formula	case	theory	remark	net Ir loading per cycle at T = 100 °C [atoms/nm²]	net Ir loading per cycle at T = 300 °C [atoms/nm²]	net Ir loading per cycle at T = 400 °C [atoms/nm²]
thermal Ir ALD on Ir(211) using CpIr(CO)2 followed by H2	doses: 10 Pa for 2 s then 100 Pa for 10 s, with 5 s purges	a mean-field microkinetic model on r2SCAN+rVV10//rev-vdW-DF2 (worse than guessing on published processes)	this model missed its lab check; every site acts as a step edge in the model; the precursor already loosens a ligand as it lands; the model has no sink for the precursor's carbon, so any that stays limits growth; self-limited growth	0.75	12	7.2